Calculated properties

When a HfTiCrN$_{3}$(010) slab (space group #44) (film thickness 4.3 Å) is calculated with optB88-vdW, the work function φ is 3.2 eV.